Sc-Pt-Ni compound Sc₃PtNi₂ (space group P4/mmm) by r2SCAN → phonon-limited basal-plane resistivity at room temperature 10.35 uOhm cm, phonon-limited electrical resistivity ρc at room temperature 11.21 uOhm cm, electron-phonon coupling constant λ 0.327, electron MFP at room temperature 7.860 nm
Mg-Ni-Cu compound Mg₂NiCu (space group Fm-3m) by HSE12 → D(E) averaged from about 0.2 eV below to about 0.2 eV above EF 0.294 states/eV per atom, average vF 11.48 10⁵ m/s
ilmenite-type MgSnO3 (space group R-3) by r2SCAN → Hill shear modulus 85.88 GPa, Hill-averaged Young's modulus 219.0 GPa, elastic stiffness coefficient c11 310.4 GPa, elastic stiffness coefficient c12 129.9 GPa, elastic stiffness coefficient c13 86.98 GPa, elastic stiffness coefficient c33 249.7 GPa
ZrS (space group P4/nmm) by optB88-vdW (remark: doubtful) → average vF 4.658 10⁵ m/s
Ca-Ag-In compound Ca₂AgIn (space group Fm-3m) by OFR2 → formation energy per atom -0.4 eV/atom
Ti₂Ru₂C₃N (space group Cmmm) by HSE12s → theoretical energy band gap 0.0 eV
Ca₂O₂Cl₃ (space group C2/m), [100] axis strained uniaxially by -2% by r2SCAN → cell length a 12.15 Å, lattice parameter b 4.061 Å, density 2.408 g/cm3, nearest-neighbor distance averaged over all atoms 2.236 Å
TiHfS4 (space group P-6m2) by PBEsol+DMFT → maximum long-time d-shell magnetic moment in the paramagnetic phase 0.055 Bohr magnetons, max. instantaneous d moment 1.437 Bohr magnetons
VMoSi₄C₆ (space group P3m1) by HISS → theoretical energy band gap 0.0 eV
WMo₅N₃ (tungsten molybdenum nitride) (space group P3m1) by MACE-MPA-0 (machine-learned potential) → incompressibility 328 GPa
Ti-Ni-Au compound Ti₃Ni₂Au₃ (space group P-62m) by optPBE-vdW → formation energy per atom -0.5 eV/atom
iron monosilicide (space group Pm-3m), 6 GPa by HSE06 (remark: doubtful: the average over energy may be far from the value at the Fermi level itself, and can even change the other way) → D(E) averaged from about 0.2 eV below to about 0.2 eV above EF 0.044 states/eV per atom
SrSn₄S₅ (strontium tin sulfide) (space group Immm) by PET-OMAD-S (machine-learned potential) → formation energy per atom -0.8 eV/atom
RbMg₄SbBi₂ (space group P4/mmm), constrained to the CsMg₄SbBi₂ lattice by HSE06 → theoretical energy band gap 1.3 eV
ordered Cs₀.₅Rb₀.₅MgSb (space group P4mm) by PBEsol+D3(BJ) (remark: doubtful: it includes the strain energy of another functional's geometry) → formation energy per atom -0.6 eV/atom
Ta5Ru (space group Cmmm), +4.5% uniaxial strain along [100] by HSE06 → theoretical energy band gap 0.0 eV